DFT results

4H-carborundum, pair made of a fluorine substitutional on carbon and a nitrogen substitutional on carbon, 4H polytype, charge -1, spin 1/2, on the hexagonal site of C and the quasi-cubic site of C, about C1 symmetry, nucleus: C with 4 Si at 1.87 to 1.93 Å, 4.71 Å from the atom with the most spin by PBEsol on HSE06 geometries => isotropic ¹³C hyperfine coupling a 31.7 MHz, axial ¹³C hyperfine coupling b (A∥ = a + 2b) 3.34 MHz, net spin on the atom (in its Voronoi cell) 0.044 electrons